Simulation summary

## W(100) without adsorbates, one impact of a neutral 8 eV He atom, incident along the normal, on a line that passes 1.45 Å from W at the top and 1.70 Å from W at the top, slab at 0 K, depths below the host's highest atom, negative above it
r2SCAN molecular dynamics results
remark: one trajectory, not a mean
Ek(projectile) at t = 24.2 fs: 1.49 eV
Ek(projectile) at t = 27.6 fs: 3.13 eV
Ek(projectile) at t = 36.5 fs: 5.65 eV
Ek(projectile) at t = 43.8 fs: 7.09 eV
Ek(projectile) at t = 47.3 fs: 7.19 eV
Ek(projectile) at t = 54.3 fs: 7.27 eV

## amorphous InGaZnO4 with a low mass density of 4.75 g cm⁻³, Zn atom (bonded to 4 O; 3.90 Å from the defect) at interstitial H (charge +1; as a hydroxyl; nearest metals In at 2.6 Å, In at 2.7 Å, Zn at 3.0 Å, Zn at 3.6 Å and Zn at 3.8 Å)
DFT (r2SCAN) results
remark: such values missed their lab check; a learned potential made the glass
⁶⁷Zn NMR quadrupolar coupling parameter C_Q: 23.8 MHz
quadrupolar asymmetry parameter ηQ: 0.81

## asymmetric Σ3 (110)/(114)[1-10] tilt grain boundary in CsCl-type RhAl
DFT (r2SCAN) results
remark: not checked against measurements
interfacial energy of the grain boundary: 1.448 J/m²
interfacial excess volume per unit area: 0.42 angstrom

## 2H-AlN, aluminum–nitrogen divacancy (V_Al–V_N), charge +3, spin 3/2, about Cs symmetry, nucleus: Al with 4 N at 1.87 to 1.89 Å, 1.89 Å from the atom with the most spin, mean of 2 alike, the higher in isotropic coupling's size of 2 such
r2SCAN on HSE06 geometries results
remark: a state with opposed spins is lower; the ground state is unsure; the isotropic part lacks core polarization
isotropic ²⁷Al HFCC: -9.76 MHz
²⁷Al anisotropic hyperfine constant b (A∥ = a + 2b): 0.23 MHz

## electron-induced loss of a singly charged fluorine cation from gas-phase SiFCl leaving neutral SiCl and 2 free electrons
ωB97M-V//ωB97X-D3(BJ) results
remark: not checked against measurements
thermochemical threshold Eth(0 K): 23.84 eV

## elementary step CH3C(CH)CC(CH)CH3* + O* → CH3C(C)CC(CH)CH3* + OH* on Ru(10-11)
rev-vdW-DF2 results
remark: this method missed its lab check; close to its periodic image, so may depend on the cell's size
transition-state energy relative to the separately adsorbed reactants: 1.32 eV

## reaction 74/7 Ni2Si(s) + Ni(CO)4(g) → 5/7 Ni31Si12(s) + 2 SiO2(s) + 4 C(s)
rev-vdW-DF2 results
remark: this method missed its lab check, putting depositions too far uphill
electronic energy of reaction: -9.59 eV
thermodynamic driving force as ΔG of reaction at 200 °C, each gas at 1 bar: -7.83 eV
thermodynamic driving force as ΔG of reaction at 300 °C, each gas at 1 bar: -7.49 eV
thermodynamic driving force as ΔG of reaction at 400 °C, each gas at 1 bar: -7.15 eV

## amorphous In-Zn oxide (In:Zn = 1:3), In atom (bonded to 5 O and 1 H; to 6 O without the defect; 2.42 Å from the defect) at an O vacancy holding two H (charge +2; as one H on metal and a hydroxyl; the missing O was bonded to 1 In and 3 Zn; nearest metals Zn at 1.9 Å, Zn at 1.9 Å, In at 2.4 Å, Zn at 2.5 Å and Zn at 3.0 Å)
DFT (r2SCAN) results
remark: not checked against measurements; a learned potential made the glass; without the cell's charged background, about 0.2 eV higher per unit of positive charge; with the core hole its sign may differ
In 1s binding energy shift in the initial-state approximation, relative to the In mean in the pristine film: 0.23 eV
ΔEB(In 1s, initial state) with respect to the same site in the defect-free cell: 0.34 eV

## Co at the Σ9 (114)[1-10] symmetric tilt grain boundary in fcc Rh, one solute atom per 1.23 nm²
DFT (PBEsol) results
remark: the same calculation in r2SCAN missed its lab check
min E_seg vs. substitutional solute in bulk Rh (E_seg < 0: segregation favored): -0.18 eV

## amorphous SiO2 surface bearing 4.1 OH groups per nm², reaction O-H* + HfCpCl3 → O-Hf(C5H5)Cl2* + HCl (HfCpCl3 = trichloro(cyclopentadienyl)hafnium) at a full inhibitor layer of bis(dimethylamino)dimethylsilane (bound by SiMe2(NMe2)2 + H* → SiC4H12N* + C2H7N; 2.1 per nm²), 1.45 nm² cell
ωB97M-V//r2SCAN+rVV10 results
remark: not checked against measurements; one patch of a glass that a learned potential made; the slab has a lower form
energy of the transition state with respect to the separated reactants: 0.14 eV
activation barrier from the adsorbed state: 1.01 eV
shift of the transition-state energy by the inhibitor, inhibited less uninhibited surface, each at its best site: 0.48 eV
reaction energy with the products still adsorbed, referenced to the separated reactants: 0.07 eV
reaction energy to the fully separated products, referenced to the separated reactants: 0.21 eV

## transition state in the aqueous oxidation of the Si-Si bond of SiH2(SiH3)-SiH3 (a cluster model of silicon) by H2O2 with HCl, 3 further explicit waters, etchant at 1 mol/L, its parts already together, one-step oxidation; at this point: 2 Si-O bonds form, Si-Si breaks, O-O breaks and H transfer
ωB97M-V/SMD//B3LYP-D4 results
Wiberg bond order between the central Si and the leaving Si: 0.77
partial charge on the central Si from IAO population analysis: 0.24 e
IAO atomic charge on the departing Si atom: 0.54 e
Wiberg bond index (WBI) for the incipient Si–O bond: 0.15

## bulk solid Mn2(CO)10, molecular crystal, space group C2/c, 2 formula units per primitive cell
r2SCAN-D4//rev-vdW-DF2 results
remark: the same calculation in rev-vdW-DF2 missed its lab check on differences between like compounds; melting and decomposition are ignored; this method overstates metal-organics' vapor pressures, on average over tenfold
base-10 logarithm of the vapor pressure in Pa at -50 °C: -2.9
base-10 logarithm of the vapor pressure in Pa at 0 °C: 0.7
base-10 logarithm of the vapor pressure in Pa at 25 °C: 2.0
base-10 logarithm of the vapor pressure in Pa at 50 °C: 3.1
T_sub at a vapor pressure of 1 Torr: 301 K

## bixbyite In2O3 (Ia-3, #206), Ga substitutional on In (Ga_In), charge +1, spin 1/2, on the In site with 6 O at a mean 2.18 Å, about C1 symmetry, nucleus: Ga with 6 O at 1.97 to 2.13 Å, part of the defect, 2.13 Å from the atom with the most spin
PBEsol on HSE06 geometries results
remark: the isotropic part lacks core polarization
isotropic hyperfine parameter a(⁶⁹Ga): -41.6 MHz
b(⁶⁹Ga) (axial hf term, A∥ = a + 2b): -0.47 MHz

## TiBr4/purge/AlH(CH3)2/purge thermal ALD cycle for TiAl on γ-TiAl(110) (Al-terminated), doses: 10 Pa for 2 s then 100 Pa for 10 s, with 5 s purges
a mean-field microkinetic model on optB88-vdW//rev-vdW-DF2 (worse than guessing on published processes) results
remark: this model missed its lab check; some by-products' volatility is assumed; saturation is unsure, as dense layers rebuild the surface; no growth of TiAl, with solid TiC favoured; that may be false, as this functional puts deposition too far uphill; not yet steady
net Al gain per ALD cycle at a substrate temperature of 100 °C: -0.029 atoms/nm²
net Ti gain per ALD cycle at a substrate temperature of 100 °C: 0.025 atoms/nm²

## amorphous HfO2 bearing 6.7 OH groups per square nanometer, O atom (in ClMoO2; bonded to Mo) of the adsorbed product of the step O-H* + MoO2Cl2 → O-MoO2Cl* + HCl, coverage 0.84 per nm²
r2SCAN ΔSCF on r2SCAN+rVV10 geometries results
remark: its lab check passed, but had no case like this; one small patch, and a learned potential made the glass; the product may have lower forms
EB(O 1s) (adsorbate-free surface E_vac = 0, calibrated to one experimental line): 535.34 eV
binding energy offset of the oxygen 1s photoemission peak from the substrate's own peak: 0.99 eV
initial-state contribution to the O 1s core-level shift relative to the substrate peak: 1.13 eV
O 1s core-level shift from the substrate line (final-state part only): -0.14 eV

## TaSi2 (P6_222, #180), dissolved Ru, rich limits set by the pure elements or spontaneous vacancies, ignoring other compounds
DFT (r2SCAN) results
remark: this method missed its lab check; this route is in doubt
Ta-rich equilibrium activation enthalpy of diffusion via V_Ta, with its most stable site as the zero of energy: 9.05 eV
activation energy for Ta-vacancy-mediated diffusion at equilibrium under Si-rich conditions, referenced to the most stable site: 7.67 eV

## 4H-SiC (P6_3mc, #186), complex of an As substitutional on Si and a Si-site vacancy (As_Si–V_Si), 4H polytype, charge -1, spin 1, on the quasi-cubic site of Si and the quasi-cubic site of Si, about C1 symmetry, nucleus: Si with 4 C at 1.83 to 1.90 Å, 1.83 Å from the atom with the most spin, the lower in isotropic coupling's size of 2 such
PBEsol on HSE06 geometries results
remark: the isotropic part lacks core polarization
A_iso(²⁹Si): 11.9 MHz
²⁹Si anisotropic hyperfine parameter b (with A∥ = a + 2b): 0.08 MHz

## substitutional As at the W site 3.1 Å below the Si-terminated (112) surface of tetragonal WSi2, As relaxes off the site
rev-vdW-DF2 results
remark: this method missed its lab check on pure metals; metastable, as a structure with a displaced host atom lies lower
ΔE for host + AsH3(g) → host with As in place of one W + 3/2 H2(g) + W(s): 2.61 eV
segregation energy E_seg with respect to the same type of site at a depth of 5.1 Å (negative if this site is favoured): -0.74 eV

## MoP (P-6m2, #187), free-standing 1.12 nm thick (10-10) film, 8 atomic layers, unlike faces with the top one P-terminated, 300 K, current along [0001]
RPBE on rescaled r2SCAN geometries results
remark: not checked against measurements
ballistic electrical conductance per unit width with a rigid -0.2 eV shift of the Fermi level: 8.94 G₀/nm
ballistic electrical conductance per unit width with a rigid -0.1 eV shift of the Fermi level: 7.76 G₀/nm
ballistic electrical conductance per unit width with a rigid +0.1 eV shift of the Fermi level: 8.19 G₀/nm
ballistic electrical conductance per unit width with a rigid +0.2 eV shift of the Fermi level: 7.26 G₀/nm

## B-doped wurtzite Al0.67Sc0.33N with B on 8.33% of cation sites, stress-free, one quasi-random Al28Sc16B4N48 cell
DFT (r2SCAN) results
remark: the same calculation in r2SCAN+rVV10 missed its lab check
kt^2: 12.7 %

## SiHI3 adsorbed on Si-terminated NiSi2(111)
rev-vdW-DF2 results
intra-adsorbate I–Si bond length: 2.46 angstrom
intra-adsorbate Si–H bond length: 1.49 angstrom

## pristine β-Si3N4(0001), surface N atom (bonded to 3 Si; level with the surface's top heavy atom; one of 3 alike)
HSE06 ΔSCF on r2SCAN+rVV10 geometries results
remark: its lab check passed, but had no case like this; the surface is metastable, as it has a lower form
EB(N 1s) (E_vac = 0, calibrated to one experimental line): 404.22 eV
binding energy offset of the nitrogen 1s photoemission peak from the substrate's own peak: 1.56 eV

## amorphous Al2O3 surface bearing 7.2 OH groups per nm², reaction O-[C3H9Si]* + Mo(NtBu)2(NMe2)2 → O-Mo(NtBu)2(NMe2)* + [C3H9Si]NMe2 (Mo(NtBu)2(NMe2)2 = bis(tert-butylimido)bis(dimethylamido)molybdenum) at a full inhibitor layer of (dimethylamino)trimethylsilane (bound by SiMe3(NMe2) + H* → SiC3H9* + C2H7N; 2.7 per nm²), 1.11 nm² cell, gas at 10 Pa
transition-state theory on ωB97M-V//r2SCAN+rVV10 results
remark: not checked against measurements; one patch of a glass that a learned potential made; the slab has a lower form; with estimated vibrations
log10(k_rev/s⁻¹) at 250 °C: 3.3
decadic logarithm of the reaction probability per incident molecule at 250 °C: -20.9

## monoclinic ZrO2 (P21/c), Cl on O's site, charge +2, spin 1/2, on the O site with 3 Zr at a mean 2.09 Å, about C1 symmetry, nucleus: Zr with 7 O at 2.05 to 2.31 Å, 2.15 Å from the atom with the most spin
PBEsol on HSE06 geometries results
remark: this charge is never the stable one
CQ(⁹¹Zr): -19.1 MHz
local spin population from Voronoi analysis: -0.010 electrons

## freestanding Hf0.5Zr0.5O2 membrane with (001) faces and 4 cation layers, derived from the tetragonal P42/nmc polymorph, indexed on a 3.6 × 3.6 × 5.2 Å cell, Hf and Zr in alternate planes, in-plane lattice relaxed, with areas as cut, bare
LDA on r2SCAN+rVV10 geometries results
remark: not checked against measurements; the film left that phase as it relaxed, and what it became depends on the search
slab energy in excess of the bulk crystal divided by the total area of both surfaces: 1.158 J/m²
total energy relative to the bulk m-phase (P21/c): 547.6 meV per cation
absolute difference in E_vac between the top and bottom surfaces: 0.00 eV

## pristine MgO(100), N atom (in H9NSi3; bonded to 3 Si, and to Mg of the surface) of reacted trisilylamine (rearranged), coverage 0.71 per nm²
r2SCAN on r2SCAN+rVV10 geometries results
remark: other products may be lower
initial-state Bader charge of N (no core hole): -2.30 e
Q_Bader of N (final state, incl. core-hole charge): -1.73 e
ΔN_Bader of the adsorbate (core-hole state minus ground state, overestimates charge transfer): 0.17

## Be-doped orthorhombic Pbcn HfO2 with 6.25% of cation sites doped and charge-compensating O vacancies on 3.12% of O sites, stress-free, one quasi-random Hf30Be2O62 cell
HSE06 on r2SCAN+rVV10 geometries results
remark: not checked against measurements
highest occupied state relative to that of the ferroelectric Pca2_1 phase (anion alignment): -0.12 eV
anion-aligned conduction band edge, with the polar Pca21 phase's conduction band edge as zero: -0.05 eV

## a 4-atom Cu cluster on Si(100)-(2×1), with one OH and one H on each dimer, and every OH on the same side of the row, lowest form found, unreacted with the surface
rev-vdW-DF2 results
remark: the same calculation in r2SCAN+rVV10 missed its lab check; an atom lies within the surface; includes the cost of raising sunken adatoms to the surface; rests on an intact structure that is metastable against reacting with the surface; the flat form isn't level
−E_form per atom of the adsorbed cluster, relative to isolated adatoms (positive = stable): 0.60 eV
dissociation energy for loss of one atom as an isolated adatom: 1.10 eV

## isolated neutral Fe–Co diatomic system, lowest electronic state found, spin-unrestricted
scalar-relativistic r2SCAN results
N↑ − N↓ at 0.6 Å separation: 5
N↑ − N↓ at 0.7 Å separation: 3
N↑ − N↓ at 0.9 Å separation: 1
N↑ − N↓ at 1 Å separation: 1
N↑ − N↓ at 1.1 Å separation: 1
N↑ − N↓ at 1.2 Å separation: 1

## 3C-SiC (F-43m) with P on 3.7% of the C sites (1.8×10²¹ cm⁻³), periodic array of neutral dopants, at the undoped r2SCAN lattice
DFT (r2SCAN) results
remark: not checked against measurements
change in the Fermi level's height above the CBM on including SOC (rigid bands of the undoped host filled with as many electrons): 0.000 eV

## a shorted capacitor of polar (Pca21) Hf0.5Zr0.5O2 (001) between B-ended ZrB2(0001) electrodes, 8 cation planes thick, ordered alloy, AlB2-type ZrB2 strained to fit the film, abrupt single-domain model, polarization counted from cubic fluorite
PBEsol on r2SCAN+rVV10 geometries results
remark: the same calculation in r2SCAN+rVV10 missed its lab check; includes any change in the interface's bonding
ΔΦB for electrons (P away from electrode − P toward electrode): -0.35 eV

## isolated neutral F–Hg diatomic system, lowest electronic state found, relative to the separate atoms
scalar-relativistic ωB97M-V results
remark: not checked against measurements
interatomic potential energy U(r) at r = 1.2 Å: 30.29 eV
interatomic potential energy U(r) at r = 1.3 Å: 17.51 eV
interatomic potential energy U(r) at r = 1.4 Å: 9.527 eV
interatomic potential energy U(r) at r = 1.5 Å: 4.626 eV
interatomic potential energy U(r) at r = 1.6 Å: 1.680 eV
interatomic potential energy U(r) at r = 1.8 Å: -0.974 eV